diffusion of the interstitial H along the coincidence interface of Al3Sc(111) with N-terminated wurtzite AlN(000-1), coincidence-site match of 4:13 surface cells, θ = 13.9°, AlN strain 3.2%, 3.2% by r2SCAN (remark: this method missed its lab check; an idealized interface) → migration barrier along [10-1] 0.70 eV, migration barrier along [-12-1] 0.70 eV, lowest activation energy for migration along the boundary minus that in the bulk 0.55 eV, migration barrier in the easiest direction minus the bulk's, plus the segregation energy -0.48 eV